Simulation summary

Compound, Theory, First reactant's Hirshfeld charge on iridium [e], Separation between the C and I atoms of the second reactant's reacting bond [Å], Mayer bond order of the reacting C-I bond in the second reactant, Second reactant's Hirshfeld charge on the reaction-site carbon atom [e]
the gas-phase oxidative addition IrCp + CH3CH2I → Ir(C2H5)CpI, ωB97X-D3(BJ), 0.05, 2.13, 1.03, -0.08